Computed values

At the DFT-r2SCAN level, Ag3Sb [Pmmn] (under +1% of biaxial strain in the (010) plane) shows a density of states within about 0.4 eV of the Fermi level of 0.218 states/eV per atom.
At the DFT-PBE level, the Zr(Hf) defect in HfNbC₂ [No. 123] (1 in every 8 substituted) shows a density of states within about 0.4 eV of the Fermi level of 0.279 states/eV per atom.
At the DFT-PBE level, the neutral Vac(Hf) defect in Hf₂Ta₃C₅ [No. 12] (30-site supercell) shows a density of states within about 0.4 eV of the Fermi level of 0.292 states/eV per atom.
According to DFT-PBE, the W(Zr) defect (next to 10 Si and 4 Zr) in ordered Hf₀.₂₅Zr₀.₇₅Si₂ [No. 21] (11.1% W substitution) has a density of states within about 0.4 eV of the Fermi level of 0.298 states/eV per atom.